Calculated properties

Task: estimate the DD-PBE0 result for chlorine interstitial in melt-quenched amorphous InGaZnO4 (270 K/ps) (site with chloride when q = -1, Cl–In bond lengths 2.48 and 2.90 Å, n-type limit with E_F at the CBM, vs. 1/2 Cl2) (remark: a learned potential made the glass; not checked against measurements; one site in one model).
Answer: ΔE_f (charge -1) -2.10 eV

Q: What does rev-vdW-DF2 give for Mo(110) with adsorbed AlHBr (remark: this method missed its lab check; a bond is so stretched that an adsorbate may be little more than its pieces; some starts fell apart, so it may be short-lived)?
A: The energy of formation from Al(s) and HBr(g) is -2.84 eV.

Task: estimate the RPBE//rev-vdW-DF2 result for Ir(111) with adsorbed SiH2F (remark: the same calculation in rev-vdW-DF2 missed its lab check).
Answer: ΔE_f (vs. HF(g), SiH4(g), H2(g)) -1.72 eV

Task: estimate the optB88-vdW//rev-vdW-DF2 result for Rh(211) with adsorbed CHOH (remark: the same calculation in rev-vdW-DF2 missed its lab check; some starts fell apart, so it may be short-lived).
Answer: ΔE_f (vs. CH4(g), H2O(g), H2(g)) 0.75 eV

Q: What does r2SCAN+rVV10//rev-vdW-DF2 give for COOH* on O-precovered Ru(0001), 11.8 O nm⁻² (supercell area of 1.02 nm²) (remark: the same calculation in rev-vdW-DF2 missed its lab check on clean surfaces)?
A: The ΔE_f (vs. H2O(g), CH4(g), H2(g)) is 1.84 eV and the E_ads − E_ads(clean surface), positive if weaker is 0.74 eV.

Q: What does RPBE//rev-vdW-DF2 give for Ni(111) with adsorbed AlH (remark: the same calculation in rev-vdW-DF2 missed its lab check)?
A: The energy of formation from Al(s) and H2(g) is -0.74 eV.

Q: What does optB88-vdW//rev-vdW-DF2 give for the surface species AlH(pentane-2,4-dionato) on aluminum/nickel-terminated NiAl(110) (acac: acetylacetonate) (remark: the same calculation in rev-vdW-DF2 missed its lab check)?
A: The ΔE_form (ref. Al(s), CH4(g), H2O(g), H2(g)) is 2.15 eV.

Q: What does rev-vdW-DF2 give for adsorbed AlFI on Al/Rh-terminated RhAl(110) (remark: this method missed its lab check; a pose with a barely broken bond is lower; some starts fell apart, so it may be short-lived)?
A: The ΔE_form (ref. Al(s), HF(g), HI(g), H2(g)) is -4.21 eV.

Task: estimate the HISS result for hydrogen interstitial near the interface of nitrided SiO2 on polar 4H-SiC surfaces (1.0 Å into the amorphous SiO2 from interface 2, the C face, (000-1), of 4H-SiC against nitrided SiO2, bonded to 1 O at charge +1, bonded to 1 O at charge -1, Fermi level at the VBM of 4H-SiC, against H2 molecules) (remark: one site in one model; not checked against measurements).
Answer: ΔE_f, charge state +1 -1.15 eV

Q: What does HISS give for a Ge vacancy near the heterointerface of Si0.5Ge0.5 coherently grown on Si(001) (7.8 Å into the Si0.5Ge0.5 from interface 1, at a site bonded to 2 Ge + 2 Si, Fermi level at the VBM of Si0.5Ge0.5, against Ge) (remark: one site in one model; not checked against measurements)?
A: The ΔE_f, charge state -2 is 5.15 eV.

Q: What does r2SCAN+rVV10//rev-vdW-DF2 give for star-C4 adsorbed on Si-terminated PtSi(011) (axes b < a < c) (star-C4: three bare carbon atoms around a fourth) (remark: the same calculation in rev-vdW-DF2 missed its lab check; the surface itself rearranges)?
A: The formation energy with CH4(g) and H2(g) as reference states is 11.46 eV.

Task: estimate the RPBE//rev-vdW-DF2 result for SiH2SiH2 adsorbed on Ru/Si-terminated CsCl-type RuSi(110) (remark: the same calculation in rev-vdW-DF2 missed its lab check; a bond is so stretched that an adsorbate may be little more than its pieces).
Answer: formation energy with SiH4(g) and H2(g) as reference states -1.07 eV